Calculated properties

Formula; Symmetry; System; observed; Functional; Remark; Result
Heusler MnCo2Si; -; biaxially strained by -0.5% in the (001) plane; unstrained MnCo2Si (Heusler, Fm-3m): ordered moment 3.57 μB (for Mn); LAK; -; "N(E) within ~0.2 eV of E_F 0.266 states/eV per atom; average Fermi velocity 6.045 10⁵ m/s; degree of spin polarisation around E_F 90.76 %; largest atomic spin magnetic moment 3.201 Bohr magnetons"
HfSnS2Te2; P3m1; +2% [11-20] uniaxial strain; -; HISS; -; N(E) within ~0.2 eV of E_F 0.081 states/eV per atom
WOF3; Cmcm; +2.4% biaxial strain in the (100) plane, other dimensions held; -; rVV10; -; "N(E) within ~0.2 eV of E_F 0.898 states/eV per atom; E_strain 17.59 meV per atom; average in-plane normal stress (+ tensile, − compressive) 8.431 GPa"
Y2Al; I4/mcm; -; -; optB86b-vdW; -; N(E) within ~0.2 eV of E_F 1.585 states/eV per atom
HfTi2C2N; P3m1; -; -; HSE12+SOC; -; N(E) within ~0.2 eV of E_F 0.147 states/eV per atom
VW; Amm2; -; -; HSEsol; doubtful; N(E) within ~0.2 eV of E_F 0.875 states/eV per atom
L12 TaRh3; Pm-3m; -; -; r2SCAN meta-GGA; -; "N(E) within ~0.2 eV of E_F 0.487 states/eV per atom; average Fermi velocity 5.593 10⁵ m/s"
CaLa2Zn3; P4/mmm; -; -; DFT (PBEsol); -; "N(E) within ~0.2 eV of E_F 0.802 states/eV per atom; G_H 25.25 GPa; Hill-averaged Young's modulus 63.85 GPa; elastic stiffness constant C11 63.84 GPa; elastic stiffness constant C12 37.81 GPa; elastic stiffness constant C13 33.10 GPa"
Ni3Si; Pm-3m; -; -; HSE03; -; "N(E) within ~0.2 eV of E_F 0.391 states/eV per atom; average Fermi velocity 1.903 10⁵ m/s"
SrPdSb; P-6m2; -; -; r2SCAN-L; -; "N(E) within ~0.2 eV of E_F 0.534 states/eV per atom; average Fermi velocity 5.709 10⁵ m/s"
ScCoNiB2; I-4m2; in the YCoNiB2 lattice; -; WC; -; N(E) within ~0.2 eV of E_F 0.473 states/eV per atom
ordered SrMgSi0.5Ge0.5; P4mm; -; -; SCAN; -; N(E) within ~0.2 eV of E_F 0.052 states/eV per atom
YAu2Al; Fm-3m; in the ZrAu2Al lattice; -; MS-PBEl; -; "N(E) within ~0.2 eV of E_F 0.391 states/eV per atom; average Fermi velocity 8.312 10⁵ m/s"
RhSn2; I4/mcm; -; -; DFT-LDA; -; N(E) within ~0.2 eV of E_F 0.394 states/eV per atom
ordered Ge0.5Si1.5C3; Cm; -; -; r2SCAN+SOC; -; N(E) within ~0.2 eV of E_F 0.140 states/eV per atom
GeSbTe3; P2_1/m; under 1 GPa; -; LAK; doubtful; N(E) within ~0.2 eV of E_F 0.512 states/eV per atom
ScPt6In; P4/mmm; -; -; DFT-LDA; -; N(E) within ~0.2 eV of E_F 0.643 states/eV per atom
CaNiZn4; P-6m2; -; -; optPBE-vdW; -; N(E) within ~0.2 eV of E_F 0.512 states/eV per atom
ScTaP2; R-3m; on the lattice of ScZrP2; -; TM; -; "N(E) within ~0.2 eV of E_F 0.395 states/eV per atom; average Fermi velocity 4.998 10⁵ m/s"
YScPdPt; Amm2; -; -; optB88-vdW; -; "N(E) within ~0.2 eV of E_F 0.696 states/eV per atom; average Fermi velocity 4.107 10⁵ m/s"
V6PtAl; Pm-3; -; -; HSE06 hybrid DFT; -; "N(E) within ~0.2 eV of E_F 0.650 states/eV per atom; G_H 104.1 GPa; Hill-averaged Young's modulus 269.6 GPa; elastic stiffness constant C11 431.5 GPa; elastic stiffness constant C12 112.1 GPa; elastic stiffness constant C44 77.67 GPa"
TiTaW6; Amm2; -; -; r2SCAN+SOC; -; N(E) within ~0.2 eV of E_F 0.623 states/eV per atom
BaMg2AgZn; I4mm; -; -; r2SCAN meta-GGA; -; N(E) within ~0.2 eV of E_F 0.671 states/eV per atom
CsNaO2Cl; Cm; -; -; LAK; -; N(E) within ~0.2 eV of E_F 1.558 states/eV per atom
Ta2FeCoPt4; Cmmm; in the Ta2FeCoNi4 lattice; -; DFT-LDA; -; "N(E) within ~0.2 eV of E_F 0.735 states/eV per atom; degree of spin polarisation around E_F -24.77 %; largest atomic spin magnetic moment 1.377 Bohr magnetons"
Mg6Si2N; Fm-3m; -; -; r2SCAN-L; -; N(E) within ~0.2 eV of E_F 0.433 states/eV per atom
La2Rh3Au; R-3m; in the La2Rh3Ni lattice; -; HSE06 hybrid DFT; -; N(E) within ~0.2 eV of E_F 0.494 states/eV per atom
PtSbTe; Pmn21; -; -; r2SCAN meta-GGA; -; "N(E) within ~0.2 eV of E_F 0.505 states/eV per atom; polarization-averaged intraband plasma energy 4.428 eV; orientation-averaged ρλ product 16.12 10⁻¹⁶ Ω m²"
CoNi2Al; R-3m; -; -; DFT (PBEsol); -; "N(E) within ~0.2 eV of E_F 0.947 states/eV per atom; average Fermi velocity 2.955 10⁵ m/s; degree of spin polarisation around E_F -43.16 %; G_H 84.56 GPa; Hill-averaged Young's modulus 220.6 GPa; elastic stiffness constant C11 307.1 GPa"
Ge2In2STe4; P-3m1; -; -; rev-vdW-DF2; -; N(E) within ~0.2 eV of E_F 0.257 states/eV per atom
PtTe2; P-3m1; -2.4% biaxial strain in the (0001) plane; -; PBEsol+SOC; doubtful: it relaxed to a cell whose proportions differ from the given one's by over 8%; "N(E) within ~0.2 eV of E_F 0.463 states/eV per atom; average Fermi velocity 5.548 10⁵ m/s; E_strain 14.53 meV per atom; average in-plane normal stress (+ tensile, − compressive) -3.939 GPa"
ZrRuSn; P-62m; in the ZrRuAl lattice; -; DFT (PBEsol); -; "N(E) within ~0.2 eV of E_F 0.652 states/eV per atom; degree of spin polarisation around E_F 6.16 %; largest atomic spin magnetic moment 0.185 Bohr magnetons"